DFT results

Q: What does r2SCAN give for pekovite (SrSi₂B₂O₈) (remark: without LO-TO splitting)?
A: The highest-frequency Γ mode without LO–TO splitting is 1175 cm⁻¹.

Q: What does r²SCAN+SOC give for mobile holes (h⁺) in LiAlP₂S₆ in C2/c?
A: The thermopower at 900 K for a doping level of 1e+18 cm⁻³ is 773 uV/K, the thermopower at 900 K for a doping level of 1e+19 cm⁻³ is 574 uV/K, the thermopower at 900 K for a doping level of 1e+20 cm⁻³ is 376 uV/K and the thermopower at 900 K for a doping level of 1e+21 cm⁻³ is 184 uV/K.

Task: estimate the r²SCAN+rVV10 and r²SCAN result for GaGeAsSe in P3m1.
Answer: hole Fröhlich coupling constant 0.254, hole polaron binding energy 7.6 meV and average ħω_LO 30 meV

Task: estimate the r²SCAN and r²SCAN+rVV10 result for SrLa₂Te₄ in I4̄2d.
Answer: electronic part of the relative permittivity (εel) 9.28, ε_ion 9.89, refr. index 3.05, Δn 0.025, below-bandgap Fresnel reflectance 0.256 and αel 40.5 Å³ per formula unit

Q: What does r2SCAN give for AgCrSnSe₂S₂ in Imm2 (absolute temperature 600 K)?
A: The a-axis phonon thermal conductivity κph is 1.2 W m-1 K-1, the b-direction phonon thermal conductivity kph is 1.4 W m-1 K-1 and the lattice thermal conductivity κl in the c direction is 1.2 W m-1 K-1.

Task: estimate the r²SCAN+SOC result for ZnInPS in R3m.
Answer: intrinsic Seebeck coefficient along the a axis at 600 K -406 uV/K, intrinsic Seebeck coefficient along the a axis at 900 K -226 uV/K, intrinsic c-axis thermopower at 600 K -985 uV/K and intrinsic c-axis thermopower at 900 K -687 uV/K

Task: estimate the r2SCAN result for SrCaGaGeN in P21/m (at 600 K).
Answer: phonon frequency below which 50% of the heat is carried for a grain size of 100 nm 60 cm⁻¹ and phonon frequency below which 90% of the heat is carried for a grain size of 100 nm 122 cm⁻¹

Task: estimate the r2SCAN result for Ce3CdAlS7 in P63 (at 600 K).
Answer: phonon thermal conductivity 0.79 W m-1 K-1, κL (isotopically pure) 0.80 W m-1 K-1, lattice thermal conductivity of a polycrystal with 100 nm grains 0.70 W m-1 K-1, phonon thermal diffusivity 0.45 mm²/s, heat capacity at constant volume (Cv) 1.76 MJ/(m³ K) and heat-capacity-weighted anharmonic linewidth-to-frequency ratio in percent 7.0

Q: What does r²SCAN+SOC give for mobile holes (h⁺) in cadmium(II) chloride (CdCl₂) in R3̄m?
A: The thermopower at 600 K for a doping level of 1e+18 cm⁻³ is 858 uV/K, the thermopower at 600 K for a doping level of 1e+19 cm⁻³ is 660 uV/K, the thermopower at 600 K for a doping level of 1e+20 cm⁻³ is 461 uV/K and the thermopower at 600 K for a doping level of 1e+21 cm⁻³ is 265 uV/K.

Q: What does r²SCAN+SOC give for mobile holes (h⁺) in strontium uranate (SrUO₄) in R3̄m?
A: The thermopower at 600 K for a doping level of 1e+18 cm⁻³ is 810 uV/K, the thermopower at 600 K for a doping level of 1e+19 cm⁻³ is 611 uV/K, the thermopower at 600 K for a doping level of 1e+20 cm⁻³ is 413 uV/K and the thermopower at 600 K for a doping level of 1e+21 cm⁻³ is 216 uV/K.

Task: estimate the r2SCAN result for BaGe4O9 in P321 (at 600 K).
Answer: cubic force at classical thermal amplitudes (% of harmonic) 19, 4ph percentage of the scattering rate of heat-carrying modes 14 and wave-like tunneling share of κL in percent 35

Q: What does r2SCAN give for BaSi₆N₈ in Imm2?
A: The bandgap temperature coefficient dE_g/dT at 300 K is -0.55 meV/K, the zero-point motion correction to the bandgap is -485 meV, the Eg(300 K) − Eg(static lattice) is -571 meV, the Eg(300 K) − Eg(0 K) is -86 meV and the average high-frequency dielectric constant ε∞ is 4.40.

Q: What does HSE06+SOC give for electron carriers in Ba₂Ca₃Bi₄ in P2₁/c?
A: The thermopower at 900 K for a doping level of 1e+18 cm⁻³ is 135 uV/K, the thermopower at 900 K for a doping level of 1e+19 cm⁻³ is 97 uV/K, the thermopower at 900 K for a doping level of 1e+20 cm⁻³ is -185 uV/K and the thermopower at 900 K for a doping level of 1e+21 cm⁻³ is -129 uV/K.

Q: What does r2SCAN give for LiPr₂(CN₂)₂F₃ in C2/c?
A: The √⟨u_a²⟩ of C at 298 K is 0.082 Å, the b-axis RMS displacement of C at 298 K is 0.089 Å, the 298 K rms displacement ⟨u_c²⟩^(1/2) of carbon atoms is 0.088 Å, the √⟨u_a²⟩ of N at 298 K is 0.092 Å, the b-axis RMS displacement of N at 298 K is 0.109 Å and the 298 K rms displacement ⟨u_c²⟩^(1/2) of nitrogen atoms is 0.107 Å.

Task: estimate the r²SCAN+SOC result for electrons in spinel Y2MgS4 in Fd-3m.
Answer: thermopower at 900 K for a doping level of 1e+18 cm⁻³ -550 uV/K, thermopower at 900 K for a doping level of 1e+19 cm⁻³ -354 uV/K, thermopower at 900 K for a doping level of 1e+20 cm⁻³ -176 uV/K and thermopower at 900 K for a doping level of 1e+21 cm⁻³ -92 uV/K

When LaBO3 (Pnma) is measured, the refractive index is 1.856 (at 589 nm, middle principal value).
Task: estimate the HSE06 result for H-lanthanum borate in P2₁/m.
Answer: electronic part of the relative permittivity (εel) 3.31, refr. index 1.82, Δn 0.139, below-bandgap Fresnel reflectance 0.084 and αel 6.68 Å³ per formula unit